Formula; System; Method; Remark; Result
Mo(CH2CHCH2)(CH2CHCH)/Mo(110); -; r2SCAN+rVV10//rev-vdW-DF2; "the same calculation in rev-vdW-DF2 missed its lab check; some starts fell apart, so it may be short-lived"; formation energy, ΔE_form, using solid Mo, CH4 gas and H2 gas as references 4.19 eV
extra H atom at an interstitial site near the amorphous SiO2/amorphous InGaZnO4 interface; within amorphous SiO2, 4.1 Å off interface 2, attached to 1 O in charge state q = +1, to 1 Si in charge state q = -1, electron chemical potential at the VBM of a-InGaZnO4, H2 molecules as reference; HISS; "one site in one model; not converged with the cell's size; not checked against measurements"; ΔEf, charge state -1 5.23 eV